Compound  Symmetry  Case  Method  Remark  Result
Mn3Fe3PtNi  No. 99  vanadium-on-Mn substitution (next to 4 Fe, 4 Mn and 4 Ni), 1 in 12  DFT (PBEsol)  doubtful  density of states N(E) averaged over approximately EF ± 0.4 eV 1.233 states/eV per atom; spin polarisation of the electronic states near the Fermi level -1.36 %; net spin magnetic moment per cell 23.16 μB; largest on-site spin moment 2.061 μB
La2Zn2AlIn  Cm  -  hybrid DFT (HSE06)  -  density of states N(E) averaged over approximately EF ± 0.4 eV 0.463 states/eV per atom; Voigt–Reuss–Hill shear modulus 41.25 GPa; VRH Young's modulus 99.24 GPa; ν (Hill average) 0.203; vL (polycrystal) 4.224 km/s; polycrystalline transverse sound velocity 2.579 km/s